Computed values

crystal	space group	system	method	result
Ca5(AsO4)3F	P-1	(100) surface, ending in half a plane of Ca over 2 O, O and Ca3As3O4F	r2SCAN	perpendicular relaxation of the outermost calcium atoms away from the slab's central plane -0.27 angstrom
orthorhombic BaCaO2	Pnma, No. 62	(102)-oriented surface, Ba-terminated, with O, Ba and O beneath	r2SCAN	perpendicular relaxation of the outermost barium atoms away from the slab's central plane -0.12 angstrom
half-Heusler ScNiBi	-	(100)-oriented surface, terminated by a half-occupied layer of Ni, with ScBi beneath	r2SCAN	perpendicular relaxation of the outermost nickel atoms away from the slab's central plane -0.40 angstrom
monoclinic Ge3SeS2	P21/m, No. 11	(001)-oriented surface, S-terminated, with Ge beneath	r2SCAN+rVV10	perpendicular relaxation of the outermost sulfur atoms away from the slab's central plane -0.03 angstrom
monoclinic BiNbO4	C2/c, No. 15	(100)-oriented surface, terminated by a half-occupied layer of Bi, with O beneath	r2SCAN	perpendicular relaxation of the outermost bismuth atoms away from the slab's central plane -0.52 angstrom
Rh2O3(III)-type In2O3	-	(010)-oriented surface, O-terminated, with O and O beneath	r2SCAN	perpendicular relaxation of the outermost oxygen atoms away from the slab's central plane -0.25 angstrom
Sr3Ge2As4	P21/c	(10-1) surface, ending in Ge over GeAs	r2SCAN+rVV10	perpendicular relaxation of the outermost germanium atoms away from the slab's central plane -1.08 angstrom
monoclinic C5H3ClCuNS	P21/c, No. 14	(100)-oriented surface, Cl-terminated, with H beneath	r2SCAN+rVV10	perpendicular relaxation of the outermost chlorine atoms away from the slab's central plane 0.03 angstrom
tetragonal BaCr2As2	I4/mmm, No. 139	(103)-oriented surface, Cr-terminated, with As beneath	r2SCAN	perpendicular relaxation of the outermost chromium atoms away from the slab's central plane -0.19 angstrom
triclinic TmWO4Cl	P-1, No. 2	(010)-oriented surface, Cl-terminated, with O beneath	r2SCAN	perpendicular relaxation of the outermost chlorine atoms away from the slab's central plane 0.18 angstrom
orthorhombic Ca3YSe4	Cmmm, No. 65	(201)-oriented surface, Ca3YSe4-terminated, with Ca3YSe4 beneath	r2SCAN+rVV10	perpendicular relaxation of the outermost selenium atoms away from the slab's central plane 0.09 angstrom; perpendicular relaxation of the outermost yttrium atoms away from the slab's central plane -0.22 angstrom; perpendicular relaxation of the outermost calcium atoms away from the slab's central plane -0.08 angstrom
trigonal RbScCr2O8	P-3m1, No. 164	(10-10)-oriented surface, terminated by O (out of CrO2), with CrO (out of CrO2) and 2 O beneath	r2SCAN	perpendicular relaxation of the outermost oxygen atoms away from the slab's central plane -0.11 angstrom
KBi2CuS4	Cmc21	(130) surface, ending in Cu over K	r2SCAN	perpendicular relaxation of the outermost copper atoms away from the slab's central plane -0.81 angstrom
LiAsO3	C2/c	(010) surface, ending in Li over half a plane of O and Li	r2SCAN	perpendicular relaxation of the outermost lithium atoms away from the slab's central plane -0.30 angstrom
monoclinic Ba6Te2Se3S	C2/m, No. 12	(11-2)-oriented surface, Ba6Te2Se3S-terminated, with Ba6Te2Se3S beneath	r2SCAN+rVV10	perpendicular relaxation of the outermost tellurium atoms away from the slab's central plane 0.17 angstrom; perpendicular relaxation of the outermost sulfur atoms away from the slab's central plane -0.25 angstrom
layered antiperovskite Na4OI2	-	(210)-oriented surface, Na4OI2-terminated, with Na4OI2 beneath	r2SCAN	perpendicular relaxation of the outermost oxygen atoms away from the slab's central plane -0.23 angstrom; perpendicular relaxation of the outermost iodine atoms away from the slab's central plane 0.04 angstrom
hexagonal LaPt2In	P63/mmc, No. 194	(0001)-oriented surface, terminated by a half-occupied layer of In, with Pt beneath	r2SCAN	perpendicular relaxation of the outermost indium atoms away from the slab's central plane -0.05 angstrom
tetragonal Rb2CoF4	I4/mmm, No. 139	(001)-oriented surface, RbF-terminated, with CoF2 beneath	r2SCAN+U	perpendicular relaxation of the outermost rubidium atoms away from the slab's central plane -0.01 angstrom; perpendicular relaxation of the outermost fluorine atoms away from the slab's central plane -0.01 angstrom
monoclinic Ca2Zr3O8	C2/m, No. 12	(110)-oriented surface, O-terminated, with O and Ca beneath	r2SCAN	perpendicular relaxation of the outermost oxygen atoms away from the slab's central plane -0.10 angstrom
Na2MnP2O7	P-1	(01-1) surface, ending in NaO over O	r2SCAN+U	perpendicular relaxation of the outermost sodium atoms away from the slab's central plane -0.37 angstrom; perpendicular relaxation of the outermost oxygen atoms away from the slab's central plane 0.10 angstrom
tetragonal Ba2Sr2Bi2O	I4/mmm, No. 139	(001)-oriented surface, Ba-terminated, with Bi beneath	r2SCAN+rVV10	perpendicular relaxation of the outermost barium atoms away from the slab's central plane -0.07 angstrom
TaB	Cmcm	(010) surface, ending in B over Ta	r2SCAN	perpendicular relaxation of the outermost boron atoms away from the slab's central plane -0.24 angstrom
BaCu2S2	I4/mmm	(101) surface, ending in half a plane of Ba over Cu	r2SCAN	perpendicular relaxation of the outermost barium atoms away from the slab's central plane -0.31 angstrom
trigonal PtCuSn2	P-3m1, No. 164	(10-11)-oriented surface, terminated by a half-occupied layer of Pt, with Sn beneath	r2SCAN	perpendicular relaxation of the outermost platinum atoms away from the slab's central plane -0.34 angstrom
monoclinic BaAu2Sb2	P21/m, No. 11	(11-2)-oriented surface, Au-terminated, with Sb beneath	r2SCAN+rVV10	perpendicular relaxation of the outermost gold atoms away from the slab's central plane -0.51 angstrom
orthorhombic K2CdPb	Cmcm, No. 63	(100)-oriented surface, K-terminated, with CdPb beneath	r2SCAN	perpendicular relaxation of the outermost potassium atoms away from the slab's central plane -0.09 angstrom
HoH2	Fm-3m	(111) surface, ending in H over Ho	r2SCAN	perpendicular relaxation of the outermost hydrogen atoms away from the slab's central plane 0.10 angstrom
KBiP2S6	P21	(100) surface, ending in S over S	r2SCAN	perpendicular relaxation of the outermost sulfur atoms away from the slab's central plane -0.09 angstrom
orthorhombic InAlN2	Pmc21, No. 26	(010)-oriented surface, InN-terminated, with Al beneath	r2SCAN	perpendicular relaxation of the outermost nitrogen atoms away from the slab's central plane -0.01 angstrom; perpendicular relaxation of the outermost indium atoms away from the slab's central plane -0.22 angstrom
rock-salt SnS	-	(100)-oriented surface, SnS-terminated, with SnS beneath	r2SCAN	perpendicular relaxation of the outermost tin atoms away from the slab's central plane -0.04 angstrom; perpendicular relaxation of the outermost sulfur atoms away from the slab's central plane -0.14 angstrom
monoclinic SrSiN2	P21/c, No. 14	(110)-oriented surface, N-terminated, with Si, N and Sr beneath	r2SCAN	perpendicular relaxation of the outermost nitrogen atoms away from the slab's central plane -0.26 angstrom
AgMnS2	C2/m	(10-1) surface, ending in S over AgMn	r2SCAN	perpendicular relaxation of the outermost sulfur atoms away from the slab's central plane -0.30 angstrom